Calculated properties

| Crystal | Symmetry | Method | Remark | Result |
|---|---|---|---|---|
| C20H12B2Br2 | P21/c | r2SCAN+rVV10 | - | energy above the ground-state hull 128 meV/atom; cohesive energy of the solid 5.52 eV atom⁻¹; crystal density 1.87 g cm⁻³ |
| CoLa2Ge2 | C2/m | r2SCAN | metallic, and in good metals electrons carry most of the heat | K/μ 1.63; longitudinal sound velocity v_L 4.25 km s⁻¹; transverse wave speed c_T 2.47 km s⁻¹; average sound velocity 2.74 km s⁻¹; Debye temp. 283 K; lower limit of lattice thermal conductivity 0.62 W m⁻¹ K⁻¹ |
| Pd3Y4Ge | Pmm2 | r2SCAN | - | mean atoms-in-molecules (AIM) basin volume for Y 16.4 Å3; mean atoms-in-molecules (AIM) basin volume for Pd 28.9 Å3; mean atoms-in-molecules (AIM) basin volume for Ge 29.0 Å3 |
| AgV3O8 | C2/m | r2SCAN | - | formation energy -2.16 eV atom⁻¹ |
| CuAuAl2S4 | I-42m | r2SCAN | - | centre of gravity of the occupied S 3p states with respect to the top of the valence band -4.35 eV |
| ZnRh4ZrSc2 | R-3m | r2SCAN | - | resistivity–mean free path product along the worst axis 25.2 ×10⁻¹⁶ Ω m² |
| PdRhZr | Cm | r2SCAN | - | volume-specific absorption cross-section σ_abs/V of a small sphere in H₂O (400–700 nm) 10 μm²/μm³; volume-specific absorption cross-section σ_abs/V of a small sphere in H₂O (700–1350 nm) 4.3 μm²/μm³ |
| NiKIO6 | P312 | HSE06 | - | calculated minimum direct band gap 3.29 eV; calculated E_g (with SOC) 3.25 eV; calculated lowest direct bandgap including spin-orbit interaction 3.26 eV |